Crystal, Symmetry, Case, Theory, Remark, Result
FePtNi2, Cmmm, "neutral Fe vacancy (V_{Fe}), 32-atom supercell", PBEsol, -, density of electronic states g(E) within roughly 0.4 eV on either side of the Fermi level 1.014 states/eV per atom; spin polarization near the Fermi level -50.48 %; net spin magnetization integrated over the cell 33.47 μB; largest single-site spin moment (m_max) 3.005 μB
SnGe4SiN8, C2/m, "Ga on the Ge site (Ga_{Ge}) (4-fold site), 1/8 substitution", PBEsol, "doubtful: the moment doesn't fit the electron count, so bands are partly filled on this k-mesh", calculated largest energy gap near the Fermi level 1.493 eV; calculated energy gap between occupied and unoccupied states 0.000 eV
GaSi11N16, Pm, -, r2SCAN, "doubtful: the moment doesn't fit the electron count, so bands are partly filled on this k-mesh", largest single-site spin moment (m_max) 0.176 μB
TiPtSiGe, Pmn21, "(100) surface, 5.5 Å film", LDA, -, work function 4.62 eV
VS2, P-3m1, "two-dimensional (2D) nanosheet, 1L nanosheet", LDA, -, work function 5.71 eV
In2GaAl2P5, R3m, "(11-20) slab, 6.0 Å slab", PBEsol, -, specific surface energy 0.85 J/m^2
BaFe2P2, I4/mmm, -, revPBE, -, density of electronic states g(E) within roughly 0.2 eV on either side of the Fermi level 0.501 states/eV per atom
2H-AlP, -, "(10-10) slab, 10.0 Å slab", BLYP, -, ionization potential 5.47 eV
YSi2TaO8, I-4m2, "neutral Si vacancy (V_{Si}) (site 2 of 2), 36-atom supercell", HSE06@PBE, -, calculated largest energy gap near the Fermi level 4.103 eV; calculated energy gap between occupied and unoccupied states 4.103 eV
ordered AlAs0.5P0.5, P-4m2, "neutral As vacancy (V_{As}), 32-atom supercell", PBE, -, average nearest-neighbor outward relaxation at the defect site -0.265 Å; maximum host-atom displacement 0.368 Å
CdHgSeTe, P3m1, "(11-20) surface, 9.1 Å film", PBE0+D4, -, E_vac − E_CBM 3.91 eV
Mg2AlNbO6, R3, "Ge on the Al site (Ge_{Al}), 1/4 substitution", PBE, -, net spin magnetization integrated over the cell 1 μB; largest single-site spin moment (m_max) 0.263 μB